First-principles data

At the binary-encounter-Bethe (BEB) theory on Hartree-Fock orbitals with an ωB97M-V threshold level, gaseous AlH (name: aluminium monohydride) (remark: not checked against measurements) shows a peak total electron-impact ionization cross section of 4.96 Å² and an electron energy at the peak of the ionization cross section of 42 eV.
At the binary-encounter-Bethe (BEB) theory on Hartree-Fock orbitals with an ωB97M-V threshold level, gaseous Rh(hfac)(cod) (name: (1,5-cyclooctadiene)(hexafluoroacetylacetonato)rhodium) (remark: not checked against measurements; Hartree-Fock's electronic state may differ from DFT's) shows a peak total electron-impact ionization cross section of 38.2 Å² and an electron energy at the peak of the ionization cross section of 92 eV.
At the binary-encounter-Bethe (BEB) theory on Hartree-Fock orbitals with an ωB97M-V threshold level, gaseous AlMe3(AsH3) (name: (arsine)trimethylaluminium) (remark: not checked against measurements) shows a peak total electron-impact ionization cross section of 17.8 Å² and an electron energy at the peak of the ionization cross section of 65 eV.
At the binary-encounter-Bethe (BEB) theory on Hartree-Fock orbitals with an ωB97M-V threshold level, gaseous Ru(Me-amd)2(CO)2 (name: dicarbonylbis(N,N'-dimethylacetamidinato)ruthenium) (remark: not checked against measurements; Hartree-Fock's electronic state may differ from DFT's) shows a peak total electron-impact ionization cross section of 38.6 Å² and an electron energy at the peak of the ionization cross section of 80 eV.
At the binary-encounter-Bethe (BEB) theory on Hartree-Fock orbitals with an ωB97M-V threshold level, gaseous SeCl(NH2) (name: amidochloroselenium) (remark: not checked against measurements) shows a peak total electron-impact ionization cross section of 9.64 Å² and an electron energy at the peak of the ionization cross section of 68 eV.
According to binary-encounter-Bethe (BEB) theory on Hartree-Fock orbitals with an ωB97M-V threshold, gaseous IrO2H2 (name: dihydridodioxoiridium) (remark: not checked against measurements; its ionization threshold is unsure; Hartree-Fock's electronic state may differ from DFT's) has a peak total electron-impact ionization cross section of 7.63 Å² and an electron energy at the peak of the ionization cross section of 92 eV.
According to binary-encounter-Bethe (BEB) theory on Hartree-Fock orbitals with an ωB97M-V threshold, gaseous As(vinyl)2 (name: divinylarsenic) (remark: not checked against measurements) has a peak total electron-impact ionization cross section of 13.5 Å² and an electron energy at the peak of the ionization cross section of 67 eV.
At the binary-encounter-Bethe (BEB) theory on Hartree-Fock orbitals with an ωB97M-V threshold level, gaseous AlMe2(OH2) (name: aquadimethylaluminium) (remark: not checked against measurements) shows a peak total electron-impact ionization cross section of 12.4 Å² and an electron energy at the peak of the ionization cross section of 64 eV.
At the binary-encounter-Bethe (BEB) theory on Hartree-Fock orbitals with an ωB97M-V threshold level, gaseous MoOCl(OtBu) (name: (tert-butoxo)chlorooxomolybdenum) (remark: not checked against measurements; Hartree-Fock's electronic state may differ from DFT's) shows a peak total electron-impact ionization cross section of 19.4 Å² and an electron energy at the peak of the ionization cross section of 82 eV.
At the binary-encounter-Bethe (BEB) theory on Hartree-Fock orbitals with an ωB97M-V threshold level, gaseous Si(OMe)2(OiPr) (name: isopropoxodimethoxosilicon) (remark: not checked against measurements) shows a peak total electron-impact ionization cross section of 20.2 Å² and an electron energy at the peak of the ionization cross section of 82 eV.
According to binary-encounter-Bethe (BEB) theory on Hartree-Fock orbitals with an ωB97M-V threshold, gaseous Ru(CO)4(PH3) (name: tetracarbonyl(phosphine)ruthenium) (remark: not checked against measurements; Hartree-Fock's electronic state may differ from DFT's) has a peak total electron-impact ionization cross section of 19.3 Å² and an electron energy at the peak of the ionization cross section of 86 eV.
According to binary-encounter-Bethe (BEB) theory on Hartree-Fock orbitals with an ωB97M-V threshold, gaseous SiMe3(iBu) (name: isobutyltrimethylsilane) (remark: not checked against measurements) has a peak total electron-impact ionization cross section of 22.6 Å² and an electron energy at the peak of the ionization cross section of 73 eV.
According to binary-encounter-Bethe (BEB) theory on Hartree-Fock orbitals with an ωB97M-V threshold, gaseous YCl3(PH3) (name: trichloro(phosphine)yttrium) (remark: not checked against measurements; Hartree-Fock's electronic state may differ from DFT's) has a peak total electron-impact ionization cross section of 17.8 Å² and an electron energy at the peak of the ionization cross section of 68 eV.
At the binary-encounter-Bethe (BEB) theory on Hartree-Fock orbitals with an ωB97M-V threshold level, gaseous Sn(NMe2)3 (name: tris(dimethylamido)tin) (remark: not checked against measurements) shows a peak total electron-impact ionization cross section of 27.1 Å² and an electron energy at the peak of the ionization cross section of 74 eV.
According to binary-encounter-Bethe (BEB) theory on Hartree-Fock orbitals with an ωB97M-V threshold, gaseous NF2 (name: nitrogen difluoride) (remark: not checked against measurements) has a peak total electron-impact ionization cross section of 3.49 Å² and an electron energy at the peak of the ionization cross section of 122 eV.
At the binary-encounter-Bethe (BEB) theory on Hartree-Fock orbitals with an ωB97M-V threshold level, gaseous Fe(allyl) (name: (allyl)iron) (remark: not checked against measurements; Hartree-Fock's electronic state may differ from DFT's; a ground state's spin is unsure) shows a peak total electron-impact ionization cross section of 11.1 Å² and an electron energy at the peak of the ionization cross section of 69 eV.